Computed values

Compound; Symmetry; Case; Theory; Remark; Result
orthorhombic Mg5Co6Al; Immm, orthorhombic; -; r²SCAN+rVV10; -; formation energy 0.17 eV atom⁻¹
cubic NbVBr6; Fm-3m, cubic; -; MS0; -; net magnetic moment μ 0.25 μB/atom
tetragonal Fe6CoGe; P4/mmm, tetragonal; -; r²SCAN; -; net magnetic moment μ 2.13 μB/atom
orthorhombic C14H8ClNO2; P2_12_12_1, orthorhombic; -; DSH; -; computed band gap 4.12 eV
InSc4N5; I4/m; +0.75% biaxial strain in the (001) plane; PBE0; -; computed band gap 2.69 eV
MnZrF6; R-3; -; CHGNet 0.3.0 (machine-learned potential); -; lowest ω_opt(Γ) (< 0 if imaginary) 24.60 cm⁻¹
rhombohedral Hf2BiAs; R-3m, rhombohedral; -; AM05; -; lowest ω_opt(Γ) (< 0 if imaginary) 100.8 cm⁻¹
tetragonal CuCoAl2; P4/mmm, tetragonal; -; PBEsol+DMFT; -; computed band gap 0.00 eV
corundum-type divanadium trioxide; -; +1% biaxial strain in the (11-20) plane; r²SCAN; -; net magnetic moment μ 0.80 μB/atom
MgTiAg4; Cmmm; +1.5% uniaxial strain along [100], other dimensions held; SCAN+rVV10; -; mean density of states in a window of roughly ±0.2 eV centred on EF 0.438 states/eV per atom
hexagonal RbBeP; P6_3/mmc, hexagonal; -; GGA-PBEsol; -; reciprocal of the direction-averaged inverse hole effective mass 0.404 m_e
orthorhombic HfTiVN4; Cmc2_1, orthorhombic; -; PET-OMat-S (machine-learned potential); without LO-TO splitting; highest phonon wavenumber at q = 0 (without LO–TO splitting) 722 cm⁻¹
YGaH6; Fm-3m; -; GGA-PBEsol; -; electron effective mass m* 0.30 m_e
Hg3Zn3Se4Te2; Cm; -0.8% biaxial strain in the (100) plane; SG4; -; computed band gap 0.00 eV
HgN3; P21/c; at 2 GPa; rev-vdW-DF2; -; reciprocal of the direction-averaged inverse hole effective mass 0.623 m_e
triclinic C7H10O5; P1, triclinic; at 4 GPa; r²SCAN+D3(BJ); doubtful; volumetric change -16.50 %